DFT results

H_i near the amorphous-Al₂O₃/β-Ga₂O₃(-201) heterointerface, 0.2 Å into the β-Ga2O3 from interface 1, bonded to 1 O at charge +1, bonded to 3 Al at charge -1
functional: HISS
remark: one site in one model; a metastable level in HSE06; the same calculation in HSE06 missed its lab check
(0/-1) charge transition level above the VBM of β-Ga₂O₃: 3.38 eV